Simulation summary

[r²SCAN+rVV10] short-circuited MIM structure (insulator: wurtzite Ga₀.₆₇Sc₀.₃₃N(0001), electrodes: CoAl(110)), 8 cation planes thick, ordered alloy with zigzag chains of the rarer cation, CsCl-type CoAl strained to fit the film, abrupt single-domain model, at the interface that the polarization points toward (remark: not checked against measurements; the electrode is strained by up to 6.6%): areal density of contacts from the film's Ga to the electrode's Co = 7.0 per nm², shortest length of contacts from the film's Ga to the electrode's Co = 2.45 Å, mean length of contacts from the film's Ga to the electrode's Co = 2.64 Å, areal density of contacts from the film's Sc to the electrode's Co = 3.5 per nm², shortest length of contacts from the film's Sc to the electrode's Co = 2.61 Å, mean length of contacts from the film's Sc to the electrode's Co = 2.82 Å